According to PBE+U, C1 Ni1 O4 Sr1 (Ccc2, #37) has a theoretical gap between occupied and unoccupied bands at the sampled k-points (may overestimate the band gap, reported as 0 below 0.1 eV) of 3.37 eV. According to DFT (PBEsol), Ag2 Cd1 Li1 (Fm-3m, #225) (with the lattice vectors of ScAg<sub>2</sub>Cd) has an average nearest-neighbor distance of 2.879 Å and a mean Li-site bond distance (CN = 8) of 2.879 Å. At the DFT (PBE) level, La2Ni2I (P-6m2) (-1.5% biaxial strain in the (11-20) plane) shows a DOS within ~0.2 eV of E<sub>F</sub> of 0.970 states/eV per atom, a strain energy E<sub>s</sub> of 2.603 meV/atom and an average of the two in-plane principal stresses (tension taken as positive) of -1.025 GPa. According to r2SCAN meta-GGA, Cu1 Ge1 In2 O6 (P-6m2, #187) (under biaxial strain of +2.4% in the (0001) plane, other dimensions fixed) has a DOS within ~0.2 eV of E<sub>F</sub> of 0.075 states/eV per atom, a spin polarisation of the electronic states near the Fermi level of -53.73 %, a highest spin magnetic moment among all atomic sites of 0.710 Bohr magnetons, a strain energy E<sub>s</sub> of 14.64 meV/atom and an average of the two in-plane principal stresses (tension taken as positive) of 8.304 GPa.